DFT results

Sc$_{2}$S$_{2}$Te (space group Immm, orthorhombic), (010) slab, 10.1 Å thick film by HSE06 hybrid DFT => surface energy 0.35 J/m²
SiP (space group R3m, rhombohedral), free-standing 2D crystal, 2L by rVV10 => mean electron mass 0.26 electron masses
D022 NbPd$_{3}$ (space group I4/mmm, tetragonal), Ca at the Nb position (Ca$_\text{Nb}$), on 1 of 9 sublattice sites by HSE06 hybrid DFT => density of states within about 0.4 eV of the Fermi level 0.328 states/eV per atom
magnesium hafnium nitride (MgHf$_{3}$N$_{4}$) (space group Pm-3m, cubic), neutral N vacancy (V$_\text{N}$) (next to 4 Hf and 2 Mg), calculated in a cell of 32 atoms by HSE06 hybrid DFT => density of states within about 0.4 eV of the Fermi level 0.153 states/eV per atom